Computed values

ZnS in Fm-3m, at 12 GPa by PBE+D3(BJ) (remark: doubtful: it includes the strain energy of another functional's geometry) => H − H(R3m) 11.29 meV atom⁻¹
zinc silicon nitride in P3m1, trigonal, at 5 gigapascals by PBEsol => H − H(R3m) 13.78 meV atom⁻¹
strontium hafnate in P4mm, tetragonal, at 10 gigapascals by PBEsol => H − H(R3m) -0.010 meV atom⁻¹
NaTaS3 in Cc, at 2 GPa by MACE-MPA-0 (machine-learned potential) => H − H(R3m) -69.05 meV atom⁻¹
tungsten disulfide in P3̄m1, trigonal, at 3 gigapascals by PBEsol (remark: doubtful: it includes the strain energy of another functional's geometry) => H − H(R3m) 293.2 meV atom⁻¹